orthorhombic InScSe3 (F222, no. 22) by r2SCAN+rVV10 => cohesive energy of the solid 4.28 eV/atom
Pt3AlO2 (R-3m) by r2SCAN => cohesive energy of the solid 5.79 eV/atom, electronic DOS g(E_F) 0.549 per eV per atom
monoclinic ordered Sn0.125Ge0.875P2 (Pm, no. 6) by r2SCAN => cohesive energy of the solid 3.53 eV/atom
monoclinic Al2FeNiS5 (Cm, no. 8) by r2SCAN+rVV10 => cohesive energy of the solid 4.53 eV/atom, electronic DOS g(E_F) 0.153 per eV per atom
monoclinic O6SiSnZr (C2/m, no. 12) by r2SCAN+rVV10 => cohesive energy of the solid 6.42 eV/atom
YZrO2N (Ibca) by r2SCAN => cohesive energy of the solid 7.11 eV/atom